Calculated properties

ThCr2Si2-type LaPd₂As₂ by DFT (r2SCAN) => phonon-limited resistivity along the most conductive direction at 300 K 30.25 μΩ-cm
hexagonal tantalum phosphide [P6̄m2, hexagonal] by DFT (r2SCAN) => phonon-limited resistivity along the most conductive direction at 300 K 12.19 μΩ-cm, ρ_max/ρ_min over crystal directions 2.33, ρ_ph(77 K) from Ziman's formula with r2SCAN 2.23 μΩ-cm, r2SCAN phonon-limited TCR at 300 K 0.405 % per K, electron transport lifetime τ_tr at 300 K (Drude model, r2SCAN) 53.5 fs, r2SCAN plasma frequency 2.15 eV
tetragonal CaCuZnSi₂ [I4̄m2, tetragonal] by DFT-PBEsol => phonon-limited resistivity along the most conductive direction at 300 K 9.97 μΩ-cm, ρ_max/ρ_min over crystal directions 1.30, resistivity of a square wire of width 8 nm at 300 K 30.2 μΩ-cm
tetragonal CaZn₂Al₂ [I4/mmm, tetragonal] by DFT-PBEsol => phonon-limited resistivity along the most conductive direction at 300 K 7.74 μΩ-cm, ρ_max/ρ_min over crystal directions 1.26, resistivity of a square wire of width 8 nm at 300 K 20.0 μΩ-cm
tetragonal CaCu₂Si₂ [I4/mmm, tetragonal] by DFT (r2SCAN) => phonon-limited resistivity along the most conductive direction at 300 K 6.87 μΩ-cm, ρ_max/ρ_min over crystal directions 1.41, ρ_ph(77 K) from Ziman's formula with r2SCAN 1.03 μΩ-cm, r2SCAN phonon-limited TCR at 300 K 0.39 % per K, electron transport lifetime τ_tr at 300 K (Drude model, r2SCAN) 16.2 fs, r2SCAN plasma frequency 5.95 eV
cubic LiPt₂Be [Fm3̄m, cubic] by DFT-PBEsol => phonon-limited resistivity along the most conductive direction at 300 K 2.53 μΩ-cm, ρ_max/ρ_min over crystal directions 1.00, phonon-limited electrical resistivity at 77 K from the Ziman formula 0.36 μΩ-cm, phonon-limited TCR at 300 K 0.399 % per K, Drude scattering time τ at 300 K 32.9 fs, plasma frequency (PBEsol) 7.68 eV
Zr2CCl2 [P-3m1] by DFT-PBEsol => phonon-limited resistivity along the most conductive direction at 300 K 36.15 μΩ-cm, ρ_max/ρ_min over crystal directions 340.03, phonon-limited electrical resistivity at 77 K from the Ziman formula 5.46 μΩ-cm, phonon-limited TCR at 300 K 0.41 % per K, Drude scattering time τ at 300 K 10.6 fs, plasma frequency (PBEsol) 2.92 eV
trigonal Sc₂PCl₂ [P3̄m1, trigonal] by DFT-PBEsol => phonon-limited resistivity along the most conductive direction at 300 K 16.96 μΩ-cm, ρ_max/ρ_min over crystal directions 137.56, phonon-limited electrical resistivity at 77 K from the Ziman formula 2.74 μΩ-cm, phonon-limited TCR at 300 K 0.39 % per K, Drude scattering time τ at 300 K 16.9 fs, plasma frequency (PBEsol) 3.37 eV
PtSc2N2 [I4/mmm] by DFT (r2SCAN) => phonon-limited resistivity along the most conductive direction at 300 K 7.16 μΩ-cm, ρ_max/ρ_min over crystal directions 6.13, ρ_ph(77 K) from Ziman's formula with r2SCAN 1.45 μΩ-cm, r2SCAN phonon-limited TCR at 300 K 0.40 % per K, electron transport lifetime τ_tr at 300 K (Drude model, r2SCAN) 54.0 fs, r2SCAN plasma frequency 3.02 eV
rhombohedral Mg₂Ti₂C [R3̄m, rhombohedral] by DFT-PBEsol => phonon-limited resistivity along the most conductive direction at 300 K 25.12 μΩ-cm, ρ_max/ρ_min over crystal directions 1.49, phonon-limited electrical resistivity at 77 K from the Ziman formula 3.00 μΩ-cm, phonon-limited TCR at 300 K 0.41 % per K, Drude scattering time τ at 300 K 19.4 fs, plasma frequency (PBEsol) 2.99 eV
hexagonal Ca₂Zn₂I [P6₃/mmc, hexagonal] by DFT-PBEsol => phonon-limited resistivity along the most conductive direction at 300 K 20.86 μΩ-cm, ρ_max/ρ_min over crystal directions 19.29, phonon-limited electrical resistivity at 77 K from the Ziman formula 5.64 μΩ-cm, phonon-limited TCR at 300 K 0.35 % per K, Drude scattering time τ at 300 K 12.4 fs, plasma frequency (PBEsol) 3.59 eV
tetragonal ZrNi₂Pt [I4/mmm, tetragonal] by DFT-PBEsol => phonon-limited resistivity along the most conductive direction at 300 K 14.22 μΩ-cm, ρ_max/ρ_min over crystal directions 1.56, phonon-limited electrical resistivity at 77 K from the Ziman formula 3.00 μΩ-cm, phonon-limited TCR at 300 K 0.36 % per K, Drude scattering time τ at 300 K 20.3 fs, plasma frequency (PBEsol) 3.59 eV
tetragonal SrAl₄ [I4/mmm, tetragonal] by DFT-PBEsol => phonon-limited resistivity along the most conductive direction at 300 K 16.31 μΩ-cm, ρ_max/ρ_min over crystal directions 3.11, resistivity of a square wire of width 8 nm at 300 K 34.4 μΩ-cm, phonon-limited resistivity–density product at 300 K 61.5 μΩ cm g/cm³
rhombohedral Ti₄C [R3̄m, rhombohedral] by DFT-PBEsol => phonon-limited resistivity along the most conductive direction at 300 K 36.46 μΩ-cm, ρ_max/ρ_min over crystal directions 2.04, phonon-limited electrical resistivity at 77 K from the Ziman formula 6.15 μΩ-cm, phonon-limited TCR at 300 K 0.38 % per K, Drude scattering time τ at 300 K 9.7 fs, plasma frequency (PBEsol) 3.38 eV
tetragonal LiAl₂ [I4/mmm, tetragonal] by DFT-PBEsol => phonon-limited resistivity along the most conductive direction at 300 K 5.91 μΩ-cm, ρ_max/ρ_min over crystal directions 2.44, phonon-limited electrical resistivity at 77 K from the Ziman formula 0.77 μΩ-cm, phonon-limited TCR at 300 K 0.39 % per K, Drude scattering time τ at 300 K 11.3 fs, plasma frequency (PBEsol) 7.67 eV
NaPd3H2 [P4/mmm] by DFT (r2SCAN) => phonon-limited resistivity along the most conductive direction at 300 K 14.27 μΩ-cm, ρ_max/ρ_min over crystal directions 2.74, ρ_ph(77 K) from Ziman's formula with r2SCAN 1.41 μΩ-cm, r2SCAN phonon-limited TCR at 300 K 0.47 % per K, electron transport lifetime τ_tr at 300 K (Drude model, r2SCAN) 10.0 fs, r2SCAN plasma frequency 5.20 eV
tetragonal CaMg₂Cu₂ [I4/mmm, tetragonal] by DFT-PBEsol => phonon-limited resistivity along the most conductive direction at 300 K 5.64 μΩ-cm, ρ_max/ρ_min over crystal directions 1.24, resistivity of a square wire of width 8 nm at 300 K 14.6 μΩ-cm
hexagonal ScBeSi [P6₃/mmc, hexagonal] by DFT (r2SCAN) => phonon-limited resistivity along the most conductive direction at 300 K 13.08 μΩ-cm, ρ_max/ρ_min over crystal directions 1.36, ρ_ph(77 K) from Ziman's formula with r2SCAN 0.92 μΩ-cm, r2SCAN phonon-limited TCR at 300 K 0.432 % per K, electron transport lifetime τ_tr at 300 K (Drude model, r2SCAN) 15.1 fs, r2SCAN plasma frequency 4.75 eV
tetragonal Pd₂Be [I4/mmm, tetragonal] by DFT-PBEsol => phonon-limited resistivity along the most conductive direction at 300 K 3.03 μΩ-cm, ρ_max/ρ_min over crystal directions 1.75, phonon-limited electrical resistivity at 77 K from the Ziman formula 0.48 μΩ-cm, phonon-limited TCR at 300 K 0.385 % per K, Drude scattering time τ at 300 K 28.1 fs, plasma frequency (PBEsol) 7.02 eV
tetragonal ZrGeTe [P4/nmm, tetragonal] by DFT (r2SCAN) => phonon-limited resistivity along the most conductive direction at 300 K 14.17 μΩ-cm
trigonal Zr₂CI₂ [P3̄m1, trigonal] by DFT-PBEsol => phonon-limited resistivity along the most conductive direction at 300 K 26.11 μΩ-cm, ρ_max/ρ_min over crystal directions 13.78, phonon-limited electrical resistivity at 77 K from the Ziman formula 4.59 μΩ-cm, phonon-limited TCR at 300 K 0.41 % per K, Drude scattering time τ at 300 K 40.6 fs, plasma frequency (PBEsol) 1.78 eV
tetragonal LaNi₂P₂ [I4/mmm, tetragonal] by DFT-PBEsol => phonon-limited resistivity along the most conductive direction at 300 K 17.28 μΩ-cm, ρ_max/ρ_min over crystal directions 1.64, resistivity of a square wire of width 8 nm at 300 K 30.5 μΩ-cm
tetragonal Au₃Cd [I4/mmm, tetragonal] by DFT-PBEsol => phonon-limited resistivity along the most conductive direction at 300 K 4.40 μΩ-cm, ρ_max/ρ_min over crystal directions 1.20, phonon-limited electrical resistivity at 77 K from the Ziman formula 1.11 μΩ-cm, phonon-limited TCR at 300 K 0.34 % per K, Drude scattering time τ at 300 K 13.5 fs, plasma frequency (PBEsol) 8.56 eV
SrAg2Ge2 [I4/mmm] by DFT (r2SCAN) => phonon-limited resistivity along the most conductive direction at 300 K 9.37 μΩ-cm, ρ_max/ρ_min over crystal directions 1.77, ρ_ph(77 K) from Ziman's formula with r2SCAN 2.42 μΩ-cm, r2SCAN phonon-limited TCR at 300 K 0.352 % per K, electron transport lifetime τ_tr at 300 K (Drude model, r2SCAN) 13.0 fs, r2SCAN plasma frequency 5.35 eV